First-principles data

r2SCAN predicts that Sc5Ir2Ga5 (Immm) has an electrons per atom (filled shells, Sc 3d) of 1.8, a band centre from the Fermi level (filled shells, Sc 3d) of -1.89 eV, an electrons per atom (filled shells, Ir 5d) of 8.0, a band centre from the Fermi level (filled shells, Ir 5d) of -3.20 eV, an electrons per atom (filled shells, Ga 4s) of 1.2 and a band centre from the Fermi level (filled shells, Ga 4s) of -7.01 eV.

r2SCAN+rVV10 gives InHCl (I4/mmm) a mean Bader basin volume (In) of 34.2 Å³, a mean Bader basin volume (H) of 9.8 Å³ and a mean Bader basin volume (Cl) of 28.5 Å³.

r2SCAN+rVV10 predicts that CeHBr2 (R3m) has a theoretical least direct gap of 0.93 eV.

r2SCAN gives ScCoSi3 (I4mm) a mean Bader basin volume (Sc) of 11.1 Å³, a mean Bader basin volume (Co) of 16.0 Å³ and a mean Bader basin volume (Si) of 15.1 Å³.